compound; symmetry; system; method; remark; result
Li2Si; R-3m; Ge substituting for Si, 1 in 8; DFT (PBEsol); -; substitution energy -0.33 eV
SnCuO₂; P4mm, No. 99; ultrathin sheet, 1-layer slab; PBE+D3(BJ); -; cleavage energy 0.38 J/m²
Sc3In2N5; C2/m; Co substituting for In, 1 in 6; DFT (PBE); -; "lattice constant a 10.16 Å; lattice constant b 4.562 Å; lattice constant c 7.156 Å; mean distance from the doped site to its 6 nearest neighbours 2.178 Å; change in volume per atom -2.703 %"
GeSiO₄(100); C2, No. 5; 4.2 Å thin film; RPBE; doubtful: it includes the strain energy of another functional's geometry; surface energy 0.43 J/m²
Li₃Pb; Fm3̄m, No. 225; point defect Va_Li⁰ (next to 4 Li and 4 Pb), 32-site supercell; DFT (PBEsol); -; density of states within about 0.4 eV of the Fermi level 0.337 states/eV per atom
simple cubic Ge; Pm3̄m, No. 221; -; WC; -; "density of states within about 0.2 eV of the Fermi level 0.463 states/eV per atom; mean Fermi velocity 14.22 10⁵ m/s"
Fe₂CoPd; P4/mmm, No. 123; -; PET-OMat-S (machine-learned potential); -; volume 12.7 Å³ per atom
Ge7Si; Pmm2; neutral Ge vacancy (site 4 of 5), under +3% of biaxial strain in the (100) plane ({110} on the underlying cubic axes), 32-atom cell, Si-rich; DFT (PBE); doubtful: it includes the strain energy of another functional's geometry; formation energy 2.81 eV
MgZnO₂; P4/mmm, No. 123; -; DFT (PBE); -; formation energy -1.99 eV per atom
Sb₂SeTe₂; Cm, No. 8; -; PET-MAD-S 1.6+D3(BJ) (machine-learned potential); -; "shear modulus (Hill average) 17.58 GPa; Young's modulus (Hill average) 43.91 GPa; Poisson's ratio (Hill average) 0.248; longitudinal speed of sound in a polycrystal 2.918 km/s; transverse speed of sound in a polycrystal 1.688 km/s; elastic Debye temperature 177.4 K"
In₄P₂AsSb(010); Cm, No. 8; 8.6 Å thin film; DFT (PBEsol); -; "mean distance to the nearest neighbour 2.577 Å; distance between the film's outermost nuclei 7.622 Å; shortest distance between two atoms 2.523 Å"
Cr₂AlAs(100); P2₁, No. 4; 4.7 Å thin film; DFT (PBEsol); -; net magnetic moment 0.00 μB per atom